Computed values

Formula  System  Method  Remark  Result
bare Ru(0001)  Cl atom (in Cl3Ti; bonded to Ti, and to 2 Ru of the surface) of the adsorbed product of the step TiCl4 → TiCl3* + Cl*, coverage 0.99 per nm²  r2SCAN+rVV10  the product may have lower forms  Cl-Ti bond distance 2.38 Å; shortest Cl–Ru_surf bond distance 2.63 Å; longest Cl–Ru(surf) bond length 2.70 Å; Δz above the uppermost heavy atom of the adsorbate-free surface 2.3 Å
HfO2(-111) (monoclinic, hydroxylated, 2.3 terminal OH nm⁻² + 2.3 bridging OH nm⁻²)  Cl atom (bonded to Ti; one of 2 alike) of intact adsorbed TiCl4, areal coverage of 0.76 per square nanometer  r2SCAN+rVV10  a bond of the surface opens  Cl-Ti bond distance 2.26 Å; Δz above the uppermost heavy atom of the adsorbate-free surface 1.2 Å
bare Al(111) surface  Cl atom (bonded to Ti, and to Al of the surface; one of 2 alike) of intact adsorbed TiCl4, areal coverage of 0.91 per square nanometer  r2SCAN+rVV10  -  Cl-Ti bond distance 2.49 Å; adsorbate–substrate bond distance d(Cl–Al) 2.29 Å; Δz above the uppermost heavy atom of the adsorbate-free surface 2.7 Å
bare Mo(110) surface  Cl atom (in Cl2Ti; bonded to Ti, and to Mo of the surface) of the adsorbed product of the step TiCl3* → TiCl2* + Cl* (earlier: TiCl4 dissociates at its bond to Cl), areal coverage of 0.89 per square nanometer  r2SCAN+rVV10  the product may have lower forms  Cl-Ti bond distance 2.32 Å; adsorbate–substrate bond distance d(Cl–Mo) 2.60 Å; Δz above the uppermost heavy atom of the adsorbate-free surface 2.7 Å